{"compound": "clean Si(001)-(2×1) with one top-layer P neighbour that is not bonded to the reaction site, at the nearest like site", "system": "reaction SiH4(g) → SiH3* + H* (dissociative adsorption) at the two atoms of one dimer (bare Si and bare Si), 2.36 nm² cell", "method": "RPBE//r²SCAN+rVV10", "remark": "not checked against measurements", "adsorption energy before reaction (negative if bound) [eV]": 0.04, "reaction energy (from the separated reactants to the product) [eV]": -1.75}
{"compound": "Si(111) with a full layer of H, one on each top Si atom", "system": "etch step H(g) → H (on the site's own Si), with the surface's Si-Si (the named bond) parted, which frees SiH2(OH)2 (the first reaction of H• near the Si-Si back bond of (*Si)SiH(OH)2), 1.15 nm² cell", "method": "HSE06-D3(BJ)//r²SCAN+rVV10 with a ωB97M-V cluster correction", "remark": "not checked against measurements", "adsorption energy before reaction (negative if bound) [eV]": 0.14}
{"compound": "(0001) face of beta-Si₃N₄ carrying 6.0 NH₂ and 6.0 NH groups per square nanometer", "system": "etch step (*N)2GeF2 + H2O(g) → (*N)GeF2(OH) + *NH (H2O breaking the Ge-N back bond; once the site has reacted with 1 HF; Ge in place of the reacting Si atom; the site also has a dative bond to *NH2), 1.50 nm² cell", "method": "HSE06-D3(BJ)//r²SCAN+rVV10", "remark": "not checked against measurements", "adsorption energy before reaction (negative if bound) [eV]": -0.62, "reaction energy (from the separated reactants to the product) [eV]": -0.22}
{"compound": "otherwise hydrogen-terminated silicon (001)-(2×1) with one germanium atom in the nearest equivalent top site not bonded to the reaction site", "system": "reaction SiH2Cl2(g) → SiH2Cl* + Cl* (dissociative adsorption) at the two atoms of one dimer (bare Si and bare Si), 2.36 nm² cell", "method": "HSE06-D3(BJ)//r²SCAN+rVV10 with a ωB97M-V cluster correction", "remark": "not checked against measurements", "adsorption energy before reaction (negative if bound) [eV]": -0.53, "reaction energy (from the separated reactants to the product) [eV]": -2.41}
{"compound": "4H-SiC(0001) with all other sites capped by H", "system": "reaction SiH3Cl(g) → SiH3* + Cl* (dissociative adsorption) at two neighbouring top atoms (bare Si and bare Si), 0.98 nm² cell", "method": "RPBE//r²SCAN+rVV10", "remark": "not checked against measurements; its electronic state is in doubt", "adsorption energy before reaction (negative if bound) [eV]": 0.15, "reaction energy (from the separated reactants to the product) [eV]": -2.25}
{"compound": "α-cristobalite SiO2(101) with 4.9 NH2 per nm²", "system": "reaction N-H* + ZrCl4 → N-ZrCl3* + HCl (first ligand exchange), 1.63 nm² cell", "method": "r²SCAN+rVV10", "remark": "not checked against measurements; the surface is metastable, as it has a lower form", "adsorption energy before reaction (negative if bound) [eV]": -1.71, "reaction energy (from the separated reactants to the separated products) [eV]": -0.30, "reaction energy (from the separated reactants to the adsorbed products, before desorption) [eV]": -0.63, "desorption energy of the gaseous product [eV]": 0.32}
{"compound": "zinc-blende ZnS(110), with one H2S for each top Zn, a third of them split into SH and H", "system": "reaction S-H* + SiMe3(NMe2) → S-SiMe3* + HNMe2 (first ligand exchange), 1.22 nm² cell", "method": "RPBE//r²SCAN+rVV10", "remark": "not checked against measurements; the reference surface relaxed to a lower form", "adsorption energy before reaction (negative if bound) [eV]": 0.33, "reaction energy (from the separated reactants to the separated products) [eV]": 1.78, "reaction energy (from the separated reactants to the separated products, at the best site found) [eV]": -0.05, "reaction energy (from the separated reactants to the adsorbed products, before desorption) [eV]": 2.07, "desorption energy of the gaseous product [eV]": -0.28}
{"compound": "hydroxylated α-Al₂O₃(0001) with 15.3 bridging OH/nm²", "system": "reaction O-H* + HfBr4 → O-HfBr3* + HBr (first ligand exchange), 1.37 nm² cell", "method": "r²SCAN+rVV10", "remark": "not checked against measurements", "adsorption energy before reaction (negative if bound) [eV]": -2.73, "reaction energy (from the separated reactants to the separated products) [eV]": -1.63, "reaction energy (from the separated reactants to the separated products, at the best site found) [eV]": -1.93, "reaction energy (from the separated reactants to the adsorbed products, before desorption) [eV]": -2.09, "desorption energy of the gaseous product [eV]": 0.47}
{"compound": "otherwise Cl-covered Ge(001)-2×1", "system": "reaction AsH3(g) → AsH2* + H* (dissociative adsorption) at the two atoms of one dimer (bare Ge and bare Ge), 2.56 nm² cell", "method": "HSE06-D3(BJ)//r²SCAN+rVV10", "remark": "not checked against measurements", "adsorption energy before reaction (negative if bound) [eV]": -1.43, "reaction energy (from the separated reactants to the product) [eV]": -2.06}
{"compound": "adsorbate-free monoclinic HfO₂(-111)", "system": "reaction HfCp(NMe2)3 → Hf(C5H5)(NMe2)2* + NMe2* (dissociative adsorption), 1.31 nm² cell", "method": "HSE06-D3(BJ)//r²SCAN+rVV10", "remark": "not checked against measurements; a more strongly bound state lies off this path", "adsorption energy before reaction (negative if bound) [eV]": -3.03}
{"compound": "fluorinated wurtzite ZnO(10-10), with 11.9 F per nm²", "system": "ligand transfer F* + Hhfac → hfac* + HF, which hands hfac to a top Zn atom (originally bonded to 4 F and 1 O), 1.34 nm² cell", "method": "RPBE//r²SCAN+rVV10", "remark": "not checked against measurements; the surface is metastable, as it has a lower form", "adsorption energy before reaction (negative if bound) [eV]": 0.67, "reaction energy (from the separated reactants to the separated products) [eV]": 0.81, "reaction energy (from the separated reactants to the adsorbed products, before desorption) [eV]": 0.97, "desorption energy of the gaseous product [eV]": -0.16}